DFT results

compound  space group  case  method  remark  result
monoclinic Ca3HfZr2N6  C2/m, no. 12  p-type carriers  HSE06+SOC  -  highest power factor over relaxation time (300 K) 5.7 ×10¹⁰ W/(m K² s); highest power factor over relaxation time (600 K) 17 ×10¹⁰ W/(m K² s); highest power factor over relaxation time (900 K) 36 ×10¹⁰ W/(m K² s)
rhombohedral SbAsTeSe2  R3m, no. 160  -  r2SCAN+rVV10  -  vibrational free energy (50 K) 19 meV/atom; vibrational free energy (100 K) 12 meV/atom; vibrational free energy (200 K) -17 meV/atom; vibrational free energy (298 K) -57 meV/atom; vibrational free energy (600 K) -224 meV/atom; vibrational free energy (1000 K) -506 meV/atom
cubic Ti7TaN8  Fm-3m, no. 225  -  PBEsol+SOC  -  plasma energy 7.7 eV; root mean square Fermi speed 0.73 ×10⁶ m/s; coupling weighted logarithmic mean phonon energy 31 meV; coupling weighted root mean square phonon energy 40 meV; lambda times mean square phonon energy 1300 meV²; phonon energy below which half of lambda lies 27 meV
orthorhombic GeRuS  Pmn21, no. 31  n-type conduction  r2SCAN+SOC  The undoped crystal's own electrons and holes change the coefficient by 10 μV/K or more up to 10¹⁸ per cm³ at 600 K and up to 10¹⁹ at 900 K, and the second set's often at heavier doping and lower temperature too. Those values hang on the gap, and on giving electrons and holes the same relaxation time. r2SCAN usually makes a gap too narrow. HSE06 gives these bands a gap of 1.34 eV  highest power factor over relaxation time (with a coefficient of at least 100 microvolt per K, 300 K) 12 ×10¹⁰ W/(m K² s)